{"formula": "LuVO4", "sg": "C2/c", "case": "Au substituting for Lu, 1 in 4", "xc": "r²SCAN+D3(BJ)-ATM", "substitution energy [eV]": 12.2}
{"formula": "Sr4Zn2AlSi5 (strontium zinc aluminum silicide)", "sg": "No. 187", "case": "Ag(Zn) defect, sublattice concentration 1/6", "xc": "HSE06", "remark": "doubtful: the cells may differ in a second way, such as a distortion that only some of them made, so their differences needn't come from the stated change", "substitution energy [eV]": 0.3}
{"formula": "SrTiSi2O7", "sg": "Cmcm", "case": "Sb substituting for Si, 1 in 8", "xc": "r²SCAN-L", "remark": "doubtful: it includes the strain energy of another functional's geometry", "substitution energy [eV]": 6.1}
{"formula": "Mo3B2 (molybdenum boride)", "sg": "No. 127", "case": "Zr(Mo) defect (12-fold site), sublattice concentration 1/18", "xc": "PBEsol", "remark": "doubtful", "substitution energy [eV]": 0.2}
{"formula": "CaLa2O4 (calcium lanthanum oxide)", "sg": "No. 227", "case": "S(O) defect, sublattice concentration 1/32", "xc": "SevenNet-0 (machine-learned potential)", "substitution energy [eV]": 2.3}
{"formula": "C15 PuIr2", "case": "Ca(Pu) defect, sublattice concentration 1/8", "xc": "LDA", "remark": "doubtful: it includes the strain energy of another functional's geometry", "substitution energy [eV]": 0.5}
{"formula": "β-TaNO", "sg": "P21/c", "case": "Cr substituting for Ta, 1 in 8", "xc": "N12", "remark": "doubtful: it includes the strain energy of another functional's geometry", "substitution energy [eV]": 4.6}
{"formula": "orthorhombic zinc silicon nitride", "sg": "No. 33", "case": "Sb(Zn) defect, sublattice concentration 1/8", "xc": "GAM", "remark": "doubtful: it includes the strain energy of another functional's geometry", "substitution energy [eV]": 4.9}
{"formula": "alpha-tantalum hemicarbide", "case": "Sn(Ta) defect, sublattice concentration 1/18", "xc": "HSE06", "substitution energy [eV]": 3.8}
{"formula": "SnTe", "sg": "Pnma", "case": "Ge substituting for Sn, 1 in 16", "xc": "rVV10", "substitution energy [eV]": 0.4}
{"formula": "TaMoN (tantalum molybdenum nitride)", "sg": "No. 129", "case": "Zr(Mo) defect, sublattice concentration 1/8", "xc": "HSE06", "substitution energy [eV]": 0.9}
{"formula": "SrAu4Sn", "sg": "F-43m", "case": "Ba substituting for Sr, 1 in 4", "xc": "HSE06", "remark": "doubtful: it includes the strain energy of another functional's geometry", "substitution energy [eV]": 0.2}
{"formula": "silver zinc phosphate", "sg": "No. 82", "case": "Sn(P) defect, sublattice concentration 1/5", "xc": "vdW-DF-C09", "remark": "doubtful: it includes the strain energy of another functional's geometry", "substitution energy [eV]": 5.0}
{"formula": "Mg3ZnSi2O8", "sg": "No. 164", "case": "Ge(Si) defect, sublattice concentration 1/6", "xc": "PBEsol", "substitution energy [eV]": 3.3}
{"formula": "kawazulite (Bi2Te2Se)", "case": "Sb(Bi) defect, sublattice concentration 1/14", "xc": "MACE-MPA-0+D3(BJ) (machine-learned potential)", "substitution energy [eV]": 0.3}
{"formula": "melilite-type Eu2MgSi2O7", "case": "La(Eu) defect, sublattice concentration 1/8", "xc": "PBEsol", "substitution energy [eV]": 0.8}
{"formula": "bismuth oxytelluride", "sg": "No. 139", "case": "Sb(Te) defect, sublattice concentration 1/5", "xc": "r2SCAN", "substitution energy [eV]": 1.6}
{"formula": "Ga7BAs4Sb4", "sg": "Amm2", "case": "Zn substituting for Ga (site 3 of 5), 1 in 14", "xc": "r2SCAN", "substitution energy [eV]": 0.3}
{"formula": "TiRuFeGe", "sg": "F-43m", "case": "Tl substituting for Ge, 1 in 8", "xc": "r2SCAN", "substitution energy [eV]": 2.9}
{"formula": "Sr3ScCrO6", "sg": "R-3c", "case": "P substituting for O, 1 in 24", "xc": "r2SCAN", "remark": "not the ground state", "substitution energy [eV]": 7.0}
{"formula": "AgZn2Ga intermetallic", "sg": "No. 123", "case": "Cu(Zn) defect, sublattice concentration 1/16", "xc": "r2SCAN", "remark": "doubtful", "substitution energy [eV]": -0.2}
{"formula": "NiAs-type SnCu", "case": "Rh(Sn) defect, sublattice concentration 1/16", "xc": "PET-OMat-S (machine-learned potential)", "substitution energy [eV]": 1.0}
{"formula": "LiZrPdIn intermetallic", "sg": "No. 216", "case": "Cd(In) defect, sublattice concentration 1/8", "xc": "PBEsol", "substitution energy [eV]": 1.1}
{"formula": "A15 Mo3Pt", "sg": "No. 223", "case": "Si(Pt) defect, sublattice concentration 1/8", "xc": "r2SCAN", "substitution energy [eV]": -1.0}
{"formula": "Cr23C6 (chromium carbide)", "sg": "No. 225", "case": "B(C) defect, sublattice concentration 1/6", "xc": "r2SCAN", "substitution energy [eV]": -0.2}
{"formula": "IrRhNi2Al4 intermetallic", "sg": "No. 123", "case": "Cu(Ni) defect, sublattice concentration 1/8", "xc": "PET-OMat-S (machine-learned potential)", "substitution energy [eV]": 0.9}
{"formula": "Zr6AuSn intermetallic", "sg": "No. 200", "case": "In(Sn) defect, sublattice concentration 1/4", "xc": "AM05", "remark": "doubtful: it includes the strain energy of another functional's geometry", "substitution energy [eV]": 0.6}
{"formula": "CsRbCd2P2 (cesium rubidium cadmium phosphide)", "sg": "No. 164", "case": "Sb(P) defect, sublattice concentration 1/8", "xc": "HSE06", "substitution energy [eV]": -0.1}
{"formula": "Ga5AlN2As4", "sg": "Cm", "case": "S substituting for N (site 1 of 2), 1 in 6", "xc": "N12", "remark": "doubtful: it includes the strain energy of another functional's geometry", "substitution energy [eV]": -1.0}
{"formula": "Ti2FePd9 intermetallic", "sg": "No. 123", "case": "Hf(Ti) defect, sublattice concentration 1/8", "xc": "r2SCAN", "substitution energy [eV]": -0.8}
{"formula": "Pb3SnS2Se2", "sg": "No. 25", "case": "As(Se) defect (next to 6 Pb), sublattice concentration 1/8", "xc": "HSE06", "remark": "doubtful: it includes the strain energy of another functional's geometry", "substitution energy [eV]": 1.8}
{"formula": "NbSnS2Se2", "sg": "P-3m1", "case": "Fe substituting for Sn, 1 in 4", "xc": "optB88-vdW", "remark": "doubtful: it includes the strain energy of another functional's geometry", "substitution energy [eV]": 0.0}